Computed values

Calculations on the asymmetric 51.7° grain boundary (6 -8 5)/(2 0 -1) (Σ25) in fcc Cu with r2SCAN + Landauer transport (remark: this method missed its lab check) yield an area-normalized resistance of 0.189 fΩ m², a mean electron reflectivity seen from the (6 -8 5) grain of 16.3 %, a mean electron reflectivity seen from the (2 0 -1) grain of 19.1 % and a ballistic Landauer conductance per unit area of 0.9364 ×10¹⁵ S/m².

Calculations on the fcc Ir(111) / 3.5 F atoms per nm² / fcc Ir(111) junction (listed from the bottom up, close-packed rows parallel, the two leads aligned) with LAK + Landauer transport (remark: the same calculation in r2SCAN missed its lab check on sharp joins of pure metals; an idealized interface) yield an area-normalized resistance of 0.513 fΩ m², a mean probability of electron backscattering at the interface of 48.8 % and a ballistic Landauer conductance per unit area of 0.9518 ×10¹⁵ S/m².

With r2SCAN + Landauer transport, we obtain for the Σ55 (9-52)[11-2] symmetric tilt grain boundary in bcc Mo (remark: this method missed its lab check) an area-normalized resistance of 0.995 fΩ m², a mean probability of electron backscattering at the interface of 54.5 % and a ballistic Landauer conductance per unit area of 0.5478 ×10¹⁵ S/m².